interstitial Mo in amorphous SrTiO3, charge +3 e, most stable site in each amorphous cell, cell-averaged
functional: r2SCAN meta-GGA
remark: this method missed its lab check; a learned potential made the glass
distance from Mo to its nearest atom: 2.02 Å

an extra Mo atom in amorphous MgSiO3, charge +3, mean over cells' lowest sites
functional: r2SCAN meta-GGA
remark: this method missed its lab check; a learned potential made the glass
distance from Mo to its nearest atom: 2.04 Å

interstitial Mo in amorphous GeSe, charge +1 e, most stable site in each amorphous cell, cell-averaged
functional: r2SCAN meta-GGA
remark: this method missed its lab check; a learned potential made the glass
distance from Mo to its nearest atom: 2.50 Å

a-SiOₓ with x = 1.75 and one extra Mo atom, charge +3 e, most stable site in each amorphous cell, cell-averaged
functional: r2SCAN meta-GGA
remark: this method missed its lab check; the glass is a bond-switching model
distance from Mo to its nearest atom: 2.07 Å